DFT (r2SCAN) predicts that intermetallic Y5Ru (P4/mmm) has a mean Bader basin volume (Y) of 27.7 Å³ and a mean Bader basin volume (Ru) of 33.5 Å³.
DFT (r2SCAN) predicts that intermetallic Au4Zn3Al (I4/mmm) has a mean Bader basin volume (Au) of 21.2 Å³, a mean Bader basin volume (Zn) of 11.3 Å³ and a mean Bader basin volume (Al) of 6.9 Å³.
r2SCAN+rVV10 gives C11H9F3N4O2 (P-1) a mean Bader basin volume (C) of 9.1 Å³, a mean Bader basin volume (H) of 5.4 Å³, a mean Bader basin volume (O) of 14.7 Å³, a mean Bader basin volume (N) of 11.5 Å³ and a mean Bader basin volume (F) of 15.8 Å³.
DFT (r2SCAN) gives the yttrium titanium oxide Y2Ti3O9 (Pnma) a mean Bader basin volume (Y) of 11.9 Å³, a mean Bader basin volume (Ti) of 6.8 Å³ and a mean Bader basin volume (O) of 13.2 Å³.
DFT (r2SCAN) predicts that La2Ni4GaAl (P-3m1) has a mean Bader basin volume (La) of 23.0 Å³, a mean Bader basin volume (Ni) of 18.0 Å³, a mean Bader basin volume (Ga) of 17.8 Å³ and a mean Bader basin volume (Al) of 10.8 Å³.
DFT (r2SCAN) gives intermetallic ScNi15Zn4 (P4/mmm) a mean Bader basin volume (Sc) of 9.1 Å³, a mean Bader basin volume (Ni) of 11.7 Å³ and a mean Bader basin volume (Zn) of 10.5 Å³.
r2SCAN+rVV10 gives Fr2SiAs2 (Ibam) a mean Bader basin volume (Fr) of 44.7 Å³, a mean Bader basin volume (Si) of 13.9 Å³ and a mean Bader basin volume (As) of 39.5 Å³.
r2SCAN+rVV10 gives TeSe2 (P1) a mean Bader basin volume (Te) of 33.8 Å³ and a mean Bader basin volume (Se) of 28.9 Å³.
DFT (r2SCAN) gives V6Ru5Pt (Cmmm) a mean Bader basin volume (V) of 9.4 Å³, a mean Bader basin volume (Ru) of 17.7 Å³ and a mean Bader basin volume (Pt) of 19.8 Å³.
DFT (r2SCAN) gives intermetallic Ti3Ni12Zn (P4/mmm) a mean Bader basin volume (Ti) of 8.8 Å³, a mean Bader basin volume (Ni) of 12.0 Å³ and a mean Bader basin volume (Zn) of 10.5 Å³.
DFT (r2SCAN) predicts that intermetallic Fe2Pt5Ga (Pbam) has a mean Bader basin volume (Fe) of 9.7 Å³, a mean Bader basin volume (Pt) of 17.3 Å³ and a mean Bader basin volume (Ga) of 10.2 Å³.
DFT (r2SCAN) gives intermetallic Ti2MoNi (P4/mmm) a mean Bader basin volume (Ti) of 10.3 Å³, a mean Bader basin volume (Mo) of 20.1 Å³ and a mean Bader basin volume (Ni) of 17.5 Å³.
r2SCAN+rVV10 gives intermetallic La2Bi (I4/mmm) a mean Bader basin volume (La) of 28.8 Å³ and a mean Bader basin volume (Bi) of 43.6 Å³.
DFT (r2SCAN) predicts that the iron silicide Fe3Si (P63/mmc) has a mean Bader basin volume (Fe) of 10.8 Å³ and a mean Bader basin volume (Si) of 13.5 Å³.
r2SCAN+U gives BaV(SO4)2 (R-3) a mean Bader basin volume (Ba) of 23.6 Å³, a mean Bader basin volume (V) of 10.4 Å³, a mean Bader basin volume (S) of 3.4 Å³ and a mean Bader basin volume (O) of 14.3 Å³.
DFT (r2SCAN) predicts that the zirconium tin sulfide Zr4SnS8 (R-3m) has a mean Bader basin volume (Zr) of 12.8 Å³, a mean Bader basin volume (Sn) of 21.6 Å³ and a mean Bader basin volume (S) of 29.6 Å³.
r2SCAN+rVV10 predicts that the scandium hafnium antimonide Sc3HfSb4 (Cmmm) has a mean Bader basin volume (Sc) of 12.1 Å³, a mean Bader basin volume (Hf) of 16.1 Å³ and a mean Bader basin volume (Sb) of 36.4 Å³.
r2SCAN+rVV10 gives Ba4O3 (R-3m) a mean Bader basin volume (Ba) of 31.4 Å³ and a mean Bader basin volume (O) of 16.7 Å³.
r2SCAN+rVV10 gives FrYS4 (P4/nbm) a mean Bader basin volume (Fr) of 40.4 Å³, a mean Bader basin volume (Y) of 14.2 Å³ and a mean Bader basin volume (S) of 24.9 Å³.
DFT (r2SCAN) gives AmPN3 (C2221) a mean Bader basin volume (Am) of 18.0 Å³, a mean Bader basin volume (P) of 3.6 Å³ and a mean Bader basin volume (N) of 14.8 Å³.
DFT (r2SCAN) predicts that the strontium gold arsenide SrAuAs2 (Cmcm) has a mean Bader basin volume (Sr) of 19.5 Å³, a mean Bader basin volume (Au) of 24.4 Å³ and a mean Bader basin volume (As) of 25.3 Å³.
DFT (r2SCAN) gives the barium palladium germanide BaPd2Ge2 (I4/mmm) a mean Bader basin volume (Ba) of 26.4 Å³, a mean Bader basin volume (Pd) of 21.0 Å³ and a mean Bader basin volume (Ge) of 21.5 Å³.
DFT (r2SCAN) gives NaCoZrSe3 (P21/m) a mean Bader basin volume (Na) of 10.1 Å³, a mean Bader basin volume (Co) of 13.5 Å³, a mean Bader basin volume (Zr) of 13.4 Å³ and a mean Bader basin volume (Se) of 32.9 Å³.
r2SCAN+rVV10 predicts that Bi-V has a mean Bader basin volume (Bi) of 30.6 Å³.